{"compound": "YCrS3", "space_group": "Pnma", "system": "(121) surface, ending in 3 S over S, from the bulk band edges", "method": "r2SCAN meta-GGA", "ionization potential [eV]": 6.29}
{"compound": "SrZrSi2O7", "space_group": "P21/c", "system": "(30-2) surface, ending in SrZrSiO4 over O, from the bulk band edges", "method": "HSE06 hybrid DFT", "ionization potential [eV]": 7.55}
{"compound": "Ga4AsP3", "space_group": "P-43m", "system": "(110) surface, ending in Ga2P2 over Ga2AsP, from the bulk band edges", "method": "HSE06 hybrid DFT", "ionization potential [eV]": 5.61}
{"compound": "InSbSe3", "space_group": "Pnma", "system": "(001) surface plane, Se-terminated, with Sb beneath, from the bulk band edges", "method": "HSE06 hybrid DFT", "ionization potential [eV]": 6.00}
{"compound": "Mg(OH)F", "space_group": "Pnma", "system": "(001) surface plane, H-terminated, with a half layer of F, O and 2 Mg beneath, from the bulk band edges", "method": "r2SCAN meta-GGA", "ionization potential [eV]": 6.86}
{"compound": "MnGeO4", "space_group": "Cmmm", "system": "(110) surface plane, O-terminated, with Ge beneath, from the bulk band edges", "method": "r²SCAN+U", "ionization potential [eV]": 8.25}
{"compound": "BiTeSe", "space_group": "C2/m", "system": "(20-1) surface plane, Se-terminated, with Te beneath, from the bulk band edges", "method": "HSE06 hybrid DFT", "ionization potential [eV]": 5.21}
{"compound": "Ag2GeTe2S", "space_group": "Cmc2_1", "system": "(100) surface plane, Te-terminated, with Ag beneath, from the bulk band edges", "method": "HSE06 hybrid DFT", "ionization potential [eV]": 5.24}
{"compound": "LiSr2ReN4", "space_group": "P2_1/m", "system": "(10-1) surface plane, Li-terminated, with Sr beneath, from the bulk band edges", "method": "HSE06 hybrid DFT", "ionization potential [eV]": 3.50}
{"compound": "BaNiO2", "space_group": "Cmcm", "system": "(111) surface plane, terminated by a half layer of Ba, with O beneath, from the bulk band edges", "method": "HSE06 hybrid DFT", "ionization potential [eV]": 3.82}
{"compound": "SrCrP2O7", "space_group": "P2_1/c", "system": "(011) surface plane, Sr-terminated, with a half layer of O, Cr and O beneath, from the bulk band edges", "method": "HSE06 hybrid DFT", "ionization potential [eV]": 4.59}
{"compound": "Ba4ZrN4", "space_group": "P-1", "system": "(-113) surface plane, BaN-terminated, with Ba2ZrN2, BaN and BaN beneath, from the bulk band edges", "method": "HSE06 hybrid DFT", "ionization potential [eV]": 2.25}
{"compound": "Cu2CdSnTe3Se", "space_group": "Cm", "system": "(110) surface plane, terminated by a half layer of Cd, with Te beneath, from the bulk band edges", "method": "r²SCAN+rVV10", "ionization potential [eV]": 4.82}
{"compound": "Li2SrGeS4", "space_group": "I-42m", "system": "(101) surface, ending in half a plane of Sr over S, from the bulk band edges", "method": "HSE06 hybrid DFT", "ionization potential [eV]": 5.18}
{"compound": "MgZn2S3", "space_group": "Cmc21", "system": "(110) surface, ending in MgZnS2 over MgZnS2, from the bulk band edges", "method": "HSE06 hybrid DFT", "ionization potential [eV]": 6.80}
{"compound": "SrAlB3O7", "space_group": "Cmme", "system": "(010) surface plane, B-terminated, with O beneath, from the bulk band edges", "method": "HSE06 hybrid DFT", "ionization potential [eV]": 9.40}
{"compound": "Ba3OS2", "space_group": "P-3m1", "system": "(10-13) surface plane, terminated by a half layer of O, with Ba beneath, from the bulk band edges", "method": "HSE06 hybrid DFT", "ionization potential [eV]": 4.38}
{"compound": "Zn2Sn2SbAs3", "space_group": "C2", "system": "(100) surface plane, terminated by a half layer of As, with ZnSn beneath, from the bulk band edges", "method": "r²SCAN+rVV10", "ionization potential [eV]": 4.88}
{"compound": "Mg4MnTe4Se", "space_group": "I-4", "system": "(110) surface plane, terminated by a half layer of Te, with Mn beneath, from the bulk band edges", "method": "r²SCAN+rVV10", "ionization potential [eV]": 5.98}
{"compound": "YScO3", "space_group": "Ibca", "system": "(101) surface plane, YO2-terminated, with O beneath, from the bulk band edges", "method": "r2SCAN meta-GGA", "ionization potential [eV]": 5.43}
{"compound": "Ba3In4O9", "space_group": "R32", "system": "(01-12) surface plane, terminated by a half layer of BaO, with O beneath, from the bulk band edges", "method": "r2SCAN meta-GGA", "ionization potential [eV]": 4.44}
{"compound": "GaSbS3", "space_group": "Pnma", "system": "(111) surface plane, S-terminated, with Sb, S and S beneath, from the bulk band edges", "method": "r²SCAN+rVV10", "ionization potential [eV]": 6.47}
{"compound": "Y2SnTe4", "space_group": "C2/m", "system": "(40-1) surface, ending in half a plane of Sn over Te, from the bulk band edges", "method": "HSE06 hybrid DFT", "ionization potential [eV]": 4.74}
{"compound": "InGa3Sb4", "space_group": "P-43m", "system": "(110) surface plane, InGaSb2-terminated, with Ga2Sb2 beneath, from the bulk band edges", "method": "r²SCAN+rVV10", "ionization potential [eV]": 4.62}